First-principles data

the third transition state in the aqueous oxidation of the Ge-Si bond of GeH(OH)2-SiH3 (a cluster model of SiGe) by H2O2 with HF (3 further explicit waters, etchant at 1 mol/L, its parts already together, multistep oxidation; at this point: 2 H transfers) was studied in ωB97M-V/SMD//B3LYP-D4, where its IAO partial charge of the central Ge equals 0.49 e and its partial charge on the leaving silicon from intrinsic atomic orbital analysis equals 1.06 e.
the second transition state in the aqueous cleavage of the Ge-Ge bond of GeH2-Ge on an edge of a ten-atom cage cut from germanium and capped with H, as on a (100) face (a cluster model of germanium) by OH⁻ (3 further explicit waters, etchant at 1 mol/L, direct path with no adduct; at this point: H transfer) was studied in ωB97M-V/SMD//B3LYP-D4, where its IAO partial charge of the central Ge equals 0.69 e and its partial charge on the leaving germanium from intrinsic atomic orbital analysis equals -0.12 e.
IM2 (aqueous Ge–Si cleavage by OH⁻, Ge(SiH<sub>3</sub>)(OH)<sub>2</sub>-SiH<sub>3</sub> cluster model of SiGe) (2 further explicit waters, etchant at 1 mol/L, associative path; at this point: with the bond broken and a new group on the center) was studied in ωB97M-V/SMD//B3LYP-D4, where its IAO partial charge of the central Ge equals 1.33 e and its partial charge on the leaving silicon from intrinsic atomic orbital analysis equals -0.29 e.
Within ωB97M-V/SMD//B3LYP-D4, the SiGe cluster model GeH<sub>2</sub>(SiH<sub>3</sub>)-SiH<sub>3</sub> in the intermediate state of its Ge–Si bond-breaking reaction with OH⁻ in water (no further explicit waters, etchant at 1 mol/L, direct path with no adduct; at this point: with the bond broken and a new group on the center) is found to have an IAO partial charge of the central Ge of 0.64 e, a partial charge on the leaving silicon from intrinsic atomic orbital analysis of -0.30 e and a WBI(Ge–O, new bond) of 0.76.